Calculated properties

Compound; Symmetry; Case; Theory; Remark; Smallest-magnitude principal value of the ⁷Li hyperfine tensor [MHz]; A(⁷Li) principal value (middle in magnitude) [MHz]; ⁷Li A-tensor eigenvalue with the largest absolute value [MHz]
beta-gallium oxide; C2/m; Li-C pair (Liᵢ–C_O), charge 0, spin 1/2, on the O site with 4 Ga at a mean 2.01 Å, about C1 symmetry, nucleus: Li with 3 O at 1.78 to 1.89 Å, 1 C at 2.17 Å and 2 Ga at 2.27 to 2.33 Å, part of the defect, 2.17 Å from the atom with the most spin; DFT-HSE06; this charge is never the stable one; -2.48; 2.53; -3.20